First-principles data

crystal & space group & system & theory & remark & result \\
\hline
aqueous cleavage of the Si-Si bond of Si(OSiH3)2(SiH3)-SiH3 (a cluster model of silicon under its native oxide) by F⁻ & - & 3 additional explicit water molecules, 1 M etchant, associative mechanism & ωB97M-V/C-PCM//B3LYP-D4 & this method missed its lab check; in ωB97M-V/SMD it lies below a neighboring minimum, so is no barrier from that side & Gibbs free energy of the fourth transition state (H transfer) relative to the separated reactants at 25 °C 42.6 kJ/mol \\
monoclinic ZrO2(-111) hydroxylated to 4.5 bridged OH groups/nm² & - & surface Zr atom (bonded to 6 O, and to N of the adsorbate; 1.2 Å below the adsorbate-free surface's top heavy atom) beside the adsorbed product of the step O-Zr(C5H5)(NMe2)2* → O-Zr(C5H5)(NMeCH2)* + HNMe2 (earlier: ZrCp(NMe2)3 binds at O-H and loses NMe2 as HNMe2), adsorbed at a surface density of 0.75 × 10¹⁴ per cm² & r2SCAN ΔSCF on r2SCAN+rVV10 geometries & its lab check passed, but had no case like this; the product may have lower forms; less sure for a transition metal in a compound & initial-state component of the Zr 3d5/2 binding energy shift with respect to the substrate line 0.10 eV \\
clean Mo(110) & - & band of the symmetric C-H stretch of CH3 bonded to Al (one mode per cell) at the reacting site after the step AlMe2(OiPr) → AlMe(OiPr)* + Me*, 1.1 nm² surface cell & r2SCAN+rVV10 & such values missed their lab check in r2SCAN+rVV10; the product may have lower forms & harmonic vibrational wavenumber ν̃ 3001 cm⁻¹; anharmonic frequency (Morse estimate) 2874 cm⁻¹; harmonic freq. (deuterated, H → D) 2154 cm⁻¹ \\
rutile MgF2 & P4_2/mnm & Rh-on-Mg substitution (RhMg) & DD-RSH-CAM & - & shortest Rh–F separation, defect charge -1 2.22 Å; rhodium displacement from the lattice site in the -1 charge state 0.00 Å \\
B-doped silica glass with B/Si = 4/15 (simulated as Si30B8O72) & - & one NH3 molecule, at one cell's bottleneck, in a ring of 7 Si and 7 O atoms, centred 1.27 Å from the nearest atom of the undisturbed glass, closest contact H to O 1.86 Å, at the transition state & r2SCAN+rVV10 & the glass is a bond-switching model; a lower path may be missing & net charge of the molecule from Bader analysis 0.04 e; maximum intramolecular bond distance 1.024 Å; maximum host-atom displacement 1.37 Å; E_strain (glass) 2.75 eV \\
Ti2 cluster adsorbed on the clean (-111) surface of monoclinic HfO2 & - & lowest total energy among the structures sampled, no cluster-surface reaction & rev-vdW-DF2 & the same calculation in r2SCAN+rVV10 missed its lab check; rests on an intact structure that is metastable against reacting with the surface & energy released per atom when isolated adatoms aggregate into the cluster (positive if exothermic) 0.58 eV; detachment energy of one atom to an isolated adatom 1.16 eV; ΔE per atom relative to bulk metal 1.92 eV; energy released per atom on forming the adsorbed cluster from free gas-phase atoms (positive if exothermic) 3.47 eV \\
gaseous CuCl(NMe3) & - & name: chloro(trimethylamine)copper & G0W0@ωB97X-D3(BJ)//ωB97X-D3(BJ) & not checked against measurements & ionisation energy of occupied level 13, counted from the highest, degenerate levels grouped 22.3 eV; ionisation energy of occupied level 14, counted from the highest, degenerate levels grouped 24.3 eV; ionisation energy of occupied level 15, counted from the highest, degenerate levels grouped 30.2 eV \\
amorphous In-Ga-Zn-O (In:Ga:Zn = 1:2:1) & - & O atom (bonded to 1 In, 2 Ga and 1 Zn; 3.70 Å from the defect) at an O vacancy (charge +2; the missing O was bonded to 2 Ga and 1 Zn; nearest metals Ga at 2.5 Å, Zn at 2.7 Å, Ga at 2.7 Å, Ga at 2.9 Å and Ga at 3.1 Å) & HSE06 on r2SCAN geometries & such values missed their lab check; a learned potential made the glass & oxygen-17 quadrupolar coupling C_Q 1.51 MHz \\
one Pd atom filling a single Si vacancy in the top atomic layer of the Si-terminated (10-12) facet of NbSi2 & - & - & r2SCAN+rVV10 on rescaled rev-vdW-DF2 geometries & the same calculation in rev-vdW-DF2 missed its lab check on pure metals; metastable, as the impurity lies lower away from the site & formation energy of substitutional Pd on the Si site (referenced to the elemental solids) 1.15 eV; energy change on moving the impurity to this site from an equivalent site 4.1 Å below the surface -0.41 eV \\
α-quartz SiO2 & P3221 & Zr on Si's site next to interstitial Na, charge 0, spin 1/2, about C1 symmetry, nucleus: Zr with 4 O at 1.97 to 2.06 Å, part of the defect and with the most spin & DD-PBE0 on HSE06 geometries & not checked against measurements; this charge is never the stable one & ⁹¹Zr quadrupole coupling constant CQ 67.0 MHz \\
cleavage by aqueous H3PO4 of the Ge–N bond in a GeF3-NHGe(OH)3 cluster modeling the oxidized surface of germanium nitride & - & 3 additional explicit water molecules, 1 M etchant, associative mechanism & r2SCAN-D4/SMD//B3LYP-D4 & this method missed its lab check & ΔG for forming the fourth intermediate, an adduct, from the isolated reactants at 25 °C -94.0 kJ/mol; free-energy difference at 25 °C (fifth transition state, with Ge–N cleavage, minus separated reactants) -27.7 kJ/mol; ΔG of the product complex vs. separated reactants (25 °C) -64.9 kJ/mol \\
hexagonal TaSi2 & P6_222 & vacancy-assisted Ga migration, replacing silicon, with a silicon-site vacancy as its partner & DFT-r2SCAN & not checked against measurements & vacancy–solute binding energy, positive for attraction 0.00 eV \\